Calculated properties

DFT-PBEsol predicts that a single Mo adatom at a triangular-microfacet step edge (B step) on the (0001) face of Zr (remark: the adatom is metastable, as it's lower once it enters or rearranges the surface) has a dNN(Zr) at the step foot of 2.46 Å and a magnitude of the Hirshfeld spin moment at the step's foot of 0.00 Bohr magnetons.